According to HSE06, As substituting for In in chalcopyrite CuInSe2 in I-42d (25% As) has a calculated maximum gap around the Fermi energy of 0.776 eV and a calculated E_gap (HOMO-LUMO) of 0.776 eV. In experiments on undoped CuInSe2 (chalcopyrite, I-42d), the band gap is 0.98 eV.
According to HSE06, HgTe₂Zn in Pna2₁ has a calculated maximum gap around the Fermi energy of 1.012 eV and a calculated E_gap (HOMO-LUMO) of 1.012 eV.
At the PBE0 level, the Ga_B defect (site 2 of 2) in Al₂B₃N₅ in I4̄m2 (Ga doping level: 6.67%) shows a calculated maximum gap around the Fermi energy of 4.573 eV and a calculated E_gap (HOMO-LUMO) of 4.573 eV.
At the HSE06 level, the Liᵢ⁰ defect in Si₆Sn in C2/m (cell size N_atoms = 42) shows a calculated maximum gap around the Fermi energy of 0.574 eV and a calculated E_gap (HOMO-LUMO) of 0.000 eV.